{"compound": "γ′-Pt3Al", "system": "Ti_{Pt} center, 16.7% Ti doping", "method": "GGA-PBEsol", "average DOS within approximately ±0.4 eV of the Fermi level [states/eV per atom]": 0.791}
{"compound": "Ca2Pt7GaP3", "space_group": "F222", "system": "S substituting for P (4-fold site), 1 in 12", "method": "r²SCAN", "average DOS within approximately ±0.4 eV of the Fermi level [states/eV per atom]": 0.300}